water attack facilitated by H2SO4(aq) on the SiN_x model cluster Si(NHSiH3)2(OH)-NHSiH3 with rupture of the Si–N bond, associative mechanism, 3 additional explicit waters, preformed etchant complex at 1 mol/L by LC-ωPBE-D3(BJ)/SMD//B3LYP-D4 (remark: this method missed its lab check) -> Gibbs energy of the third intermediate relative to the separated reactants (adduct, 25 °C) -8.5 kJ/mol
Si, Al-N pair (AlSi–NSi), charge state -1, Cs symmetry by RPBE at r²SCAN's lattice -> mean distance from N to 2 Si neighbours (for the defect's N, 64-site cell, one k-point) 1.832 Å, bond length Al-N (at the defect, 64-site cell, one k-point) 1.967 Å
reaction WOCl4(g) + 2/3 CH3CH2OH(g) → W(s) + 1/3 CO2(g) + CO(g) + 4 HCl(g) by RPBE//rev-vdW-DF2 (remark: this method missed its lab check, putting depositions too far uphill) -> electronic reaction energy 3.32 eV, reaction free energy with each gas at 1 bar (200 °C) 0.50 eV, reaction free energy with each gas at 1 bar (300 °C) 0.00 eV, reaction free energy with each gas at 1 bar (400 °C) -0.50 eV
c-BN, O-S pair (ON–SN), charge +1, spin 1/2, about Cs symmetry, nucleus: N with 4 B at 1.53 to 1.58 Å, 4.0 Å from the atom with the most spin by PBEsol on HSE06 geometries (remark: this charge is never the stable one; the sign means little, as η is near 1) -> quadrupole coupling eQVzz/h of ¹⁴N -0.38 MHz
MoP in P-6m2, hexagonal, diffusion of interstitial F, highest saddle point along the three-dimensional migration path, F adjacent to 1 P and 1 Mo by r²SCAN -> shortest F-P distance 1.73 Å, shortest F-Mo distance 2.05 Å, distance of F from the nearest ideal P site 1.21 Å, length of F's hop 2.27 Å
gas-phase ion-pair formation e⁻ + Te(NEtMe)2 → Te(NEtMe)⁻ + NEtMe⁺ (rearranged) + e⁻ by r²SCAN-D4//ωB97X-D3(BJ) (remark: not checked against measurements) -> thermochemical threshold energy at 0 K 5.26 eV
alpha-quartz SiO2 in P3221, trigonal, Hf-Hf pair (HfSi–HfSi), charge +1, spin 1/2, about C1 symmetry, nucleus: Si with 4 O at 1.59 to 1.63 Å, 3.53 Å from the atom with the most spin by HSE (remark: the isotropic part lacks core polarization) -> isotropic ²⁹Si hyperfine coupling a 3.05 MHz, axial ²⁹Si hyperfine coupling b (A∥ = a + 2b) -0.42 MHz
slab model of the orthorhombic Pca21 ZrO2 (101) surface (free-standing, 5 cation layers), uncapped clean surfaces, c-axis polar by HSE06 on r²SCAN+rVV10 geometries (remark: not checked against measurements; it may have no barrier to the lower form; only metastable; the k-mesh can miss a band edge) -> electron affinity (from the bulk band edge, polarization's positive face) 0.92 eV, electron affinity (from the bulk band edge, polarization's negative face) 2.44 eV